{"formula": "(1 0 0) LaCN2F surface", "sg": "Cmcm, orthorhombic", "case": "5.8 Å thin film", "xc": "HSE", "ionization potential [eV]": 5.59}
{"formula": "TiGeO4", "sg": "Cm, monoclinic", "case": "neutral interstitial titanium (Ti(i)), calculated in a cell of 36 atoms", "xc": "HSE", "calculated largest spacing between adjacent energy levels near the Fermi level [eV]": 2.197, "calculated energy gap between occupied and unoccupied states [eV]": 1.149}
{"formula": "(1 1 0) SrCu3Ge2 surface", "sg": "C2/m, monoclinic", "case": "11.6 Å thin film", "xc": "r²SCAN", "mean density of states in a window of roughly ±0.2 eV centred on E_F [states/eV per atom]": 0.442}
{"formula": "Ta2NbSe12I", "sg": "P-421c", "xc": "HISS", "conduction-band effective mass [mₑ]": 0.54}
{"formula": "Ti2Mo2C3", "sg": "R-3m, rhombohedral", "case": "neutral titanium vacancy (V(Ti)), 28-atom supercell, referenced to the pure elements", "xc": "r2SCAN+D3(BJ)-ATM", "E_form [eV]": 7.53}
{"formula": "Sn4GeSi3", "sg": "P1", "case": "neutral Ge vacancy, 32-atom cell", "xc": "HLE17", "mean density of states in a window of roughly ±0.4 eV centred on E_F [states/eV per atom]": 0.199}
{"formula": "Na2ZnSn2S6", "sg": "Fdd2, orthorhombic", "case": "mercury on the sodium site (Hg(Na)), 1 in every 8 substituted", "xc": "r2SCAN+rVV10", "total spin magnetic moment of the cell [μB]": 1, "largest on-site spin moment [μB]": 0.308}
{"formula": "(1 0 0) ZrMnPt2 surface", "sg": "I4/mmm, tetragonal", "case": "10.0 Å thin film", "xc": "mBEEF", "work function Φ [eV]": 4.23}